formula, case, functional, remark, result
low-density a-InGaZnO4 (ρ = 4.75 g/cm³), "O atom (bonded to 2 In and 1 Ga; 2.85 Å from the defect) at an O vacancy (charge +2; the missing O was bonded to 1 In and 2 Ga; nearest metals In at 2.0 Å, Ga at 2.7 Å, Ga at 3.0 Å, Ga at 3.2 Å and Ga at 3.7 Å)", r2SCAN, such values missed their lab check; a learned potential made the glass; includes a lasting rearrangement of the glass, quadrupole coupling C_Q of ¹⁷O 6.38 MHz; field-gradient asymmetry η 0.57
In-Ga-O in the amorphous phase (In:Ga at. ratio 3:1), "O atom (bonded to 2 In and 1 Ga; 3.33 Å from the defect) at an O vacancy (charge 0; the missing O was bonded to 2 In and 2 Ga; nearest metals Ga at 1.8 Å, In at 1.9 Å, Ga at 2.2 Å, In at 2.7 Å and Ga at 3.3 Å)", LAK on r2SCAN geometries, such values missed their lab check; a learned potential made the glass; it may ionize in a larger cell, quadrupole coupling C_Q of ¹⁷O 5.43 MHz
amorphous In-Ga-Zn oxide (In:Ga:Zn = 1:3:6), "O atom (bonded to 2 In and 2 Zn; to 2 In and 1 Zn without the defect; 3.67 Å from the defect) at an O vacancy holding one H (charge -1; as H on metal; the missing O was bonded to 1 In, 1 Ga and 1 Zn; nearest metals Ga at 2.1 Å, Zn at 2.3 Å, Zn at 3.1 Å, In at 3.4 Å and Zn at 3.5 Å)", r2SCAN, "such values missed their lab check; a learned potential made the glass; it may ionize in a larger cell; metals trap two of the electrons, and in HSE06 such forms are almost never as stable as charge +1; the sign means little, as η is near 1", quadrupole coupling C_Q of ¹⁷O -2.26 MHz; field-gradient asymmetry η 0.93
a-InGaZnO (In:Ga:Zn = 1:3:2), "O atom (neighbours Ga at 1.89 Å (which has 3 O), Zn at 2.02 Å (4 O), Zn at 2.04 Å (4 O), In at 2.26 Å (6 O); 2.75 Å from the defect) at interstitial H (charge -1; as H on metal; nearest metals Ga at 1.6 Å, Ga at 2.5 Å, Zn at 2.8 Å, Zn at 2.9 Å and Zn at 3.4 Å)", HSE06 on r2SCAN geometries, "such values missed their lab check; a learned potential made the glass; usually not the lowest form at this charge; includes a lasting rearrangement of the glass; the sign means little, as η is near 1", quadrupole coupling C_Q of ¹⁷O 2.86 MHz; field-gradient asymmetry η 0.90